DFT results

Crystal	Case	Method	Remark	Result
interstitial Cl in amorphous In-Ga oxide (In:Ga = 1:5)	charge -1, as a chloride ion, with Cl bonded to In at 2.58 Å, Ga at 2.65 Å	r2SCAN	a learned potential made the glass	highest harmonic wavenumber of the defect's atoms, with the host held 252 cm-1; Bader charge of that Cl -0.69 e
interstitial F in amorphous Ga2O3	charge -1, as a fluoride ion, with F bonded to Ga at 1.89 Å, Ga at 1.97 Å	r2SCAN	a learned potential made the glass	highest harmonic wavenumber of the defect's atoms, with the host held 482 cm-1; Bader charge of that F -0.79 e
F_O defect in amorphous InGaZnO<sub>4</sub>	charge +1, as a fluoride ion, with F bonded to Zn at 2.12 Å, Ga at 2.21 Å, In at 2.22 Å	r2SCAN	a learned potential made the glass	highest harmonic wavenumber of the defect's atoms, with the host held 327 cm-1; Bader charge of that F -0.79 e
interstitial Cl in amorphous In-Ga-Zn oxide (In:Ga:Zn = 3:2:1)	charge -1, as a chloride ion, with Cl bonded to In at 2.48 Å, In at 2.60 Å, In at 2.77 Å	r2SCAN	a learned potential made the glass	highest harmonic wavenumber of the defect's atoms, with the host held 332 cm-1; Bader charge of that Cl -0.69 e
F interstitial in amorphous In-Ga-O (In:Ga = 3:1)	q = -1, fluoride, d(F–Ga) = 1.98 Å, d(F–In) = 2.24 Å	r2SCAN	a learned potential made the glass	highest harmonic wavenumber of the defect's atoms, with the host held 413 cm-1; Bader charge of that F -0.82 e
chlorine substituting for oxygen in amorphous indium zinc oxide with In:Zn = 1:5	charge +1, as a chloride ion, with Cl bonded to Zn at 2.30 Å, Zn at 2.42 Å, Zn at 2.42 Å, Zn at 2.79 Å, Zn at 2.79 Å	r2SCAN	a learned potential made the glass	highest harmonic wavenumber of the defect's atoms, with the host held 284 cm-1; Bader charge of that Cl -0.66 e